r²SCAN run on hexagonal MnNiGe (P63/mmc) finished: V/N = 13.1 Å3/atom